Calculated properties

r2SCAN-D4/SMD//B3LYP-D4 gives the aqueous cleavage of the Si-Si bond of SiF3-SiH3 (a cluster model of silicon) by water (3 further explicit waters, in pure water, associative path) (remark: this method missed its lab check) a Gibbs energy of the reactant complex relative to the separated reactants (25 °C) of 19.1 kJ/mol, a Gibbs energy of the first transition state relative to the separated reactants (Si-O forms and H transfer, 25 °C) of 46.7 kJ/mol, a Gibbs energy of the intermediate relative to the separated reactants (adduct, 25 °C) of 10.8 kJ/mol, a Gibbs energy of the second transition state relative to the separated reactants (Si-Si breaks and 3 H transfers, 25 °C) of 87.8 kJ/mol and a Gibbs energy of the product complex relative to the separated reactants (25 °C) of -94.8 kJ/mol.

r2SCAN+rVV10 gives NH3 on clean Ta(110) (molecular adsorption, coverage 0.81 nm⁻²) a deformation energy of the surface of 0.26 eV, a deformation energy of the adsorbate of 0.01 eV, an interaction energy of the deformed adsorbate and surface of -1.52 eV, a nonlocal dispersion term of the adsorption energy of -0.15 eV, a zero-point energy change on adsorption of 0.10 eV and a highest harmonic wavenumber of the adsorbate of 3533 cm-1.